Computed values

Formula; Case; Theory; Remark; Result
amorphous SiO2 with 4.1 OH/nm²; "reaction [C4H10O3P]* + Mo(CO)6 → [C4H10O3P]Mo(CO)5* + CO at a full inhibitor layer of butylphosphonic acid (bound by BuPO3H2 + OH* → PC4H10O3* + H2O; 3.4 per nm²), less one molecule per cell,, surface cell area 1.45 nm², p = 10 Pa"; transition-state theory on rev-vdW-DF2//r2SCAN+rVV10; "not checked against measurements; an unconfirmed saddle; one patch of a glass that a learned potential made; the separated products may be too high; the slab has a lower form; with estimated vibrations"; "log₁₀ of the net reaction rate per surface site (s⁻¹) at 150 °C, side reactions ignored -7.2; log₁₀ of the net reaction rate per surface site (s⁻¹) at 250 °C, side reactions ignored -5.9; log₁₀ of the net reaction rate per surface site (s⁻¹) at 350 °C, side reactions ignored -4.9"
bare (0001) face of ruthenium; "reaction Ru(EtCp)2 → C14H17Ru* + H* (by C-H scission; Ru(EtCp)2 = bis(ethylcyclopentadienyl)ruthenium) at a full inhibitor layer of 3-hexyne (bound by hexyne → C6H9* + ½ H2; 3.2 per nm²), less one molecule per cell,, surface cell area 1.57 nm², p = 10 Pa"; transition-state theory on optB88-vdW//r2SCAN+rVV10; "not checked against measurements; assumes that the H is carried off; with estimated vibrations"; "log₁₀ of the net reaction rate per surface site (s⁻¹) at 150 °C, side reactions ignored -1.3; log₁₀ of the net reaction rate per surface site (s⁻¹) at 250 °C, side reactions ignored -1.4; log₁₀ of the net reaction rate per surface site (s⁻¹) at 350 °C, side reactions ignored -1.4"
amorphous Si3N4 with 4.3 NH2 and 4.3 NH per nm²; reaction N-H* + Si3H8 → N-SiH(SiH3)2* + H2, 1.16 nm² cell, gas at 10 Pa; transition-state theory on rev-vdW-DF2//r2SCAN+rVV10; "this method missed its lab check on sticking probabilities; a higher saddle may lie on the way; a lower path may exist; its edge-sharing tetrahedra may be unusually reactive; one patch of a glass that a learned potential made; the slab has a lower form; with estimated vibrations"; "log₁₀ of the net reaction rate per surface site (s⁻¹) at 150 °C, side reactions ignored -11.5; log₁₀ of the net reaction rate per surface site (s⁻¹) at 250 °C, side reactions ignored -9.7; log₁₀ of the net reaction rate per surface site (s⁻¹) at 350 °C, side reactions ignored -8.4; log₁₀ of the net reaction rate per surface site (s⁻¹) at 450 °C, side reactions ignored -7.5"